Computed values

CsKBe2Br6 [Cm] was studied in r2SCAN, where its shortest Br nearest-neighbour distance equals 2.147 Å and its longest Br–X distance (X = first-shell neighbor) equals 2.292 Å. Within r2SCAN, Cs2HfCl4Br2 [C2/m] is found to have a shortest Br nearest-neighbour distance of 2.626 Å and a longest Br–X distance (X = first-shell neighbor) of 2.626 Å.